compound & system & theory & r(Zr-N), leaving ligand, reactant geometry [Å] & total WMBO to the leaving ligand & relaxed bond stiffness (inverse compliance) of the bond being cleaved [N/m] & sum of Bader atomic charges over the leaving ligand in the reactant [e] & D$_{e}$ to unrelaxed fragments [kJ mol⁻¹] \\
\hline
gas-phase reaction Zr(NiPr2)(OMe)3 → Zr(OMe)3 + NiPr2 & - & PBE0-D3(BJ) & 2.038 & 0.94 & 287 & -0.57 & 391 \\
gas-phase reaction ZrCl3(hmds) → ZrCl3 + hmds & hmds: bis(trimethylsilyl)amido & PBE0-D3(BJ) & 1.989 & 1.11 & 309 & -0.48 & 499 \\
gas-phase reaction ZrBr(NMe2)3 → ZrBr(NMe2)2 + NMe2 & - & PBE0-D3(BJ) & 2.019 & 1.04 & 307 & -0.54 & 403 \\
gas-phase reaction Zr(NH2)3(NMe2) → Zr(NH2)2(NMe2) + NH2 & - & PBE0-D3(BJ) & 2.056 & 0.99 & 276 & -0.63 & 438 \\
gas-phase reaction ZrF4(py) → ZrF4 + pyridine & py: pyridine & PBE0-D3(BJ) & 2.445 & 0.28 & 84 & 0.09 & 130 \\